Computed values

Compound  Case  Functional  Remark  Shortest distance from the molecule's Mo to the surface's Pt [Å]  Shortest distance from the molecule's Br to the surface's Pt [Å]  Shortest distance from the molecule's O to the surface's Pt [Å]  max. Δd/d0 of the molecule's Mo-Br bonds on adsorption [%]  Bader net charge of the adsorbate [e]
Pt(111) (clean surface)  MoO2Br2 adsorbed, 1.07 nm² periodic slab model  r2SCAN+rVV10  its electronic state is in doubt; the adsorbed molecule has a nearly broken bond  2.47  2.45  2.10  23  -0.05